DFT results

At the B3LYP-D4/C-PCM level, the transition state in the aqueous cleavage of the Ge-Ge bond of GeH2(GeH3)-GeH3 (a cluster model of germanium) by two HF (3 further explicit waters, etchant at 1 mol/L, its parts already together, direct path with no adduct; at this point: Ge-F forms, Ge-Ge breaks and 5 H transfers) shows a Ge–Ge(leaving group) distance of 3.442 Å, an imaginary-mode frequency νi (magnitude) of 395 1/cm, a Ge-F distance (forming bond) of 1.867 Å and an angle between the forming bond and the leaving-group bond of 167 °.
At the transition-state theory on HSE06-D3(BJ)//r²SCAN+rVV10 level, the reaction N-H* + HfCp(NMe2)3 → N-Hf(C5H5)(NMe2)2* + HNMe2 (HfCp(NMe2)3 = (cyclopentadienyl)tris(dimethylamido)hafnium) at a full inhibitor layer of 1,2,4-triazole (bound by triazole + NH2* → C2H2N3* + NH3; 3.4 per nm²), less one molecule per cell, on a-Si₃N₄ with 4.3 NH₂/nm² and 4.3 NH/nm² (supercell area 1.16 nm², p_gas = 10 Pa) (remark: not checked against measurements; a lower path may exist; an unconfirmed saddle; its edge-sharing tetrahedra may be unusually reactive; one patch of a glass that a learned potential made; the slab has a lower form; with estimated vibrations) shows a kB T² d ln k/dT for the reaction from the adsorbed state at 250 °C of 1.57 eV, a lg(k/s⁻¹) for the reaction starting from the adsorbed state, 250 °C of -5.5, a decadic logarithm of the reverse reaction rate constant, k in s⁻¹, at 250 °C of 11.3 and a log10 of the probability of reaction per gas-surface collision at 250 °C of -13.8.
According to r²SCAN+rVV10, MgCp2 adsorbed on fluorinated β-Ga2O3(010), with 2.9 terminal F and 8.7 bridging F per nm² (associative (non-dissociative) adsorption at 0.73 nm⁻²) (remark: partly dissociated, with a bond stretched by over 18%; the surface is metastable, as it has a lower form; a bond of the surface opens) has a Bader charge on the adsorbate (net, positive for electron loss) of 1.02 e and an adsorption-induced vacuum level shift of -1.17 eV.
According to HSE06 ΔSCF on r²SCAN geometries, a vacancy of N next to interstitial H in wurtzite AlN [P63mc] (charge -2, atom: Al with 3 N at 1.92 to 1.97 Å, 1.9 Å from the defect) (remark: such values missed their lab check, which had only other elements) has an Al 2p core-electron binding energy shift (ΔCEBE) relative to the pristine lattice of -1.83 eV.